{"compound": "gaseous InEtCl2", "system": "name: dichloro(ethyl)indium", "method": "ωB97M-V//ωB97X-D3(BJ)", "In-centred 5p character of the orbital holding the additional electron in the structurally relaxed anion [%]": 33, "In-centred 5s character of the orbital holding the additional electron in the structurally relaxed anion [%]": 29, "Cl-centred 3p character of the orbital holding the additional electron in the structurally relaxed anion [%]": 14, "C-centred 2p character of the orbital holding the additional electron in the structurally relaxed anion [%]": 13, "fraction of the relaxed anion's excess-electron orbital outside the occupied free-atom shells [%]": 7, "RMS radius of the excess-electron orbital in the relaxed anion [angstrom]": 2.2}